DFT results

Within r2SCAN, LiHfGe (space group P4/nmm) is found to have a K_0 of 86 GPa.

Within r²SCAN+rVV10, Ba2Ca2Bi2S (space group I4/mmm) is found to have a magnetic moment per atom of 0.00 Bohr magnetons per atom.

Within r²SCAN+rVV10, Cu₂GaBSe₄ (space group #82) is found to have a magnetic moment per atom of 0.00 Bohr magnetons per atom.

Within r2SCAN, La₄TeS₃ (space group #194) is found to have a mean atomic volume of 27.6 Å^3/atom.

Within r²SCAN+rVV10, Y₅Te₄Se(001) (space group #87) is found to have a γ_surf of 0.62 J m-2.

Within r2SCAN, kingstonite (Rh3S4) (space group C2/m) is found to have a density of 6.48 g/cm3, a decomposition energy (negative if stable) of -9 meV atom⁻¹, a cohesion energy of 4.64 eV/atom and a density of states at the Fermi level of 0.21 per eV per atom.

Within G₀W₀@r²SCAN, Al₂Ge₂O₇ (space group #15) is found to have a quasi-particle gap from single-shot GW of 7.01 eV.

Within r2SCAN, Li₄Sn₃S₈ (space group #166) is found to have a density of 3.49 g/cm3, a decomposition energy (negative if stable) of 13 meV atom⁻¹ and a cohesion energy of 3.58 eV/atom.